{"formula": "a Si vacancy near the interface of SiO2 on Si(001) under 1.5% biaxial compression", "case": "7.7 Å into the Si from interface 1, at a site bonded to 4 Si", "xc": "r2SCAN", "remark": "one site in one model; shallow levels aren't counted", "stable charge state at the Si VBM [e]": 0.00, "equilibrium defect charge for the Fermi level at E_C of Si [e]": -1}
{"formula": "interstitial H near the interface of Si4O5N2 on Si(001)", "case": "2.4 Å into the Si from interface 1, bonded to 2 Si at charge +1, bonded to 1 Si at charge -1", "xc": "HISS", "remark": "one site in one model; shallow levels aren't counted; its depth differs with its charge", "stable charge state at the Si VBM [e]": 1, "equilibrium defect charge for the Fermi level at E_C of Si [e]": -1}